orthorhombic ZnGeP2 (zinc germanium phosphide) (Aem2) by sX-LDA -> calculated band gap 0.53 eV; vs lab value: ZnGeP2 (chalcopyrite, I-42d): band gap 2.2 eV (0 K, direct)
In2Cu3SnSb3 (Cm), +3% uniaxial strain along [010], other dimensions held by vdW-DF-cx -> calculated band gap 0.00 eV
trigonal ZrTeSe (P-3m1) by r2SCAN+D3(BJ) -> calculated band gap 0.00 eV
cubic FeNi3S4 (P-43m), +3% (001) biaxial strain, out-of-plane dimension fixed by r²SCAN -> calculated band gap 0.00 eV
orthorhombic Li2NbO3 (Immm) by GGA-PBEsol -> calculated band gap 0.00 eV
orthorhombic MgZn5S6 (C222) by mTASK -> calculated band gap 4.37 eV
orthorhombic Zr3Ni4Ge4 (Immm), +2.4% (001) biaxial strain, out-of-plane dimension fixed by r²SCAN -> calculated band gap 0.00 eV
orthorhombic CoAl2SeO8 (Cmmm) by MS1 -> calculated band gap 0.36 eV
monoclinic Ru2Pt2PdMn2Ni (C2/m) by GGA-PBEsol -> calculated band gap 0.00 eV
Y5S6 (C2/m), +2.25% shear strain between [010] and [001] by GGA-PBEsol -> calculated band gap 0.00 eV
tetragonal HfZrO4 (HZO) (P4/nmm) by WC -> calculated band gap 3.37 eV
triclinic C8H8OS2 (P-1), biaxial ε_∥ = +1%, (001) plane by r2SCAN+D3(BJ) -> calculated band gap 2.18 eV
monoclinic C6H8Cl2N2Ni (P2/c) by B3LYP -> calculated band gap 3.74 eV
VPO5 (P4/nmm) by DD-RSH-CAM -> calculated band gap 4.75 eV
tetragonal HfPd2In (P4/mmm), biaxial ε_∥ = +1.6%, (001) plane by HSE -> calculated band gap 0.00 eV; vs lab value: unstrained HfPd2In (Heusler, Fm-3m): band gap 0 eV (a metal, no gap)
tetragonal MgPd5Ag2 (I4/mmm) by r²SCAN -> calculated band gap 0.00 eV
tetragonal CrPd3 (I4/mmm), biaxial ε_∥ = -2.4%, (001) plane by WC -> calculated band gap 0.00 eV
tetragonal GeSn2Zn3O6 (P4mm) by SCAN+rVV10 -> calculated band gap 1.69 eV
SiSn (P-3m1), +2% uniaxial strain along [11-20] by GW (G0W0@r2SCAN) (remark: doubtful) -> calculated band gap 0.55 eV
GaAl7P2As6 (Pm), -1% biaxial strain in the (100) plane by M06-2X -> calculated band gap 4.12 eV
triclinic PdTe2Br6 (P-1), 8 GPa by DFT-LDA -> calculated band gap 0.55 eV
monoclinic Ag2NiPbO4 (P2/m) by HSE (remark: not the ground state; doubtful) -> calculated band gap 0.90 eV
tetragonal Ta4NbGa3 (I4/mmm) by SG4 -> calculated band gap 0.00 eV
Sc2InGaN4 (Ima2), at 2.5 GPa by HSE -> calculated band gap 3.05 eV